Simulation summary

Compound & Space group & Case & Method & Remark & Result & expt. \\
\hline
orthorhombic Al5Ru6Si & Cmmm, No. 65 & - & HSEsol & - & density of electronic states g(E) within roughly 0.4 eV on either side of the Fermi level 0.525 states/eV per atom & - \\
cubic Ag7Ir & Fm-3m, No. 225 & - & r2SCAN & - & cell parameter a 8.127 Å; density ρ 11.72 g/cm3; mean nearest-neighbour (NN) spacing 2.873 Å; shortest Ir–X distance (X in the first shell) 2.873 Å; longest Ir bond length in the first coordination shell 2.873 Å & - \\
rhombohedral HgPb4S5 & R-3m, No. 166 & - & PBEsol & - & mh* (harmonic average over directions) 0.341 m_0 & - \\
Mg2BeZn2Te5 & I-4m2 & -1.6% uniaxial strain along [110] & r2SCAN & - & calculated lowest direct bandgap 2.362 eV & - \\
trigonal Au2CaLaPb2 & P-3m1, No. 164 & - & MACE-MPA-0 (machine-learned potential) & - & bulk modulus K 51 GPa & - \\
monoclinic CCr2Si2Y2 & C2/m, No. 12 & - & PET-OMat-S (machine-learned potential) & - & formation energy -0.6 eV per atom & - \\
RuSi & P4/nmm & - & LDA & doubtful: it includes the strain energy of another functional's geometry & formation energy -0.5 eV per atom & RuSi (phase not stated): formation enthalpy -84.5 kJ/mol (298 K) \\
hexagonal CoRe3 & P6_3/mmc, No. 194 & - & rMS-RPBEl & - & calculated energy gap 0.0 eV & - \\
trigonal PdPtSeTe3 & P3m1, No. 156 & - & HSE06 & - & calculated energy gap 0.0 eV & - \\
Yb4Sb2O & I4/mmm & on the lattice of Yb4As2O & r²SCAN+D4 & 4f levels left out & mh* (harmonic average over directions) 0.272 m_0; median photon energy hν for optical transitions 3.889 eV & - \\
tetragonal Cl4Cs2F2Pb & I4/mmm, No. 139 & - & PET-MAD-S 1.6 (machine-learned potential) & - & V/N 30 Å³/atom & - \\
trigonal Ga2Ni2ScSr & P-3m1, No. 164 & - & rev-vdW-DF2 & - & formation energy -0.5 eV per atom & - \\
monoclinic FeNi6Pd2 & C2/m, No. 12 & - & AM05 & - & calculated energy gap 0.0 eV & - \\
cubic In3Sr & Pm-3m, No. 221 & - & WC & - & lowest zone-centre optic mode frequency (negative when imaginary) 58.18 1/cm & - \\
cubic Ir3Pb7 & Im-3m, No. 229 & - & PBEsol & - & V/N 23 Å³/atom & - \\
monoclinic CoCu10Ru & Cm, No. 8 & Imm2-ordered & HSEsol & - & magnetization M 0.1 μB per atom & - \\